[revTPSS] Hf2Sn (I4/mcm, No. 140): average DOS within approximately ±0.4 eV of the Fermi level = 0.453 states/eV per atom